{"formula": "Au2V", "sg": "Immm", "xc": "r²SCAN", "remark": "not the ground state; doubtful: it relaxed to a cell whose proportions differ from the given one's by over 8%", "net spin moment [μB/atom]": 0.73}
{"formula": "AlCrCu2O4", "sg": "C2/m", "xc": "GGA-PBEsol", "net spin moment [μB/atom]": 0.00}
{"formula": "Co2NiPt", "sg": "I4/mmm", "case": "-1% (100) biaxial strain", "xc": "HSE06", "net spin moment [μB/atom]": 1.35}
{"formula": "Bi2ClO4Sm", "sg": "P4/mmm", "xc": "GGA-PBEsol", "net spin moment [μB/atom]": 0.62}